Compound  Space group  Method  Result
Pt6GaGe  I-42m  r2SCAN meta-GGA  calculated SOC-corrected band gap 0.00 eV
AgGa3Al  P63mc  r2SCAN meta-GGA  principal component of the electric field gradient at the silver site 1.40 ×10²¹ V/m²; EFG asymmetry parameter η at the Ag site 0.00; principal component of the electric field gradient at the aluminum site -0.03 ×10²¹ V/m²